DFT results

OH⁻-mediated Si–Si scission of Si(OH)3-Si(GeH3)3 (a cluster representing SiGe) in aqueous medium, 3 added explicit waters, c(etchant) = 1 mol/L, along the associative path
functional: r2SCAN-D4/SMD//B3LYP-D4
remark: this method missed its lab check
maximum Gibbs energy rise from the reactants or any minimum to a later transition state at 25 °C: 58.6 kJ/mol
log10(k_Eyring/s⁻¹) per bond at 25 °C with 1 mol/L etchant: 2.5